{"formula": "hexagonal YMgZn", "sg": "P-62m", "xc": "r²SCAN", "Drude plasma energy [eV]": 3.5, "Fermi-surface rms of the electron group velocity [×10⁶ m/s]": 0.38, "DOS at EF summed over both spin channels [per eV per atom]": 0.74, "Eliashberg coupling constant λ": 0.46, "transport e-ph coupling strength (λtr)": 0.50, "phonon energy at which the cumulative transport electron-phonon coupling reaches half its total [meV]": 13}
{"formula": "HfTa2C3", "sg": "Immm", "xc": "r²SCAN", "plasma frequency along the a axis [eV]": 6.9, "plasma energy ħω_p in the b direction [eV]": 7.3, "Drude plasma energy ħω_p in the c direction [eV]": 6.2}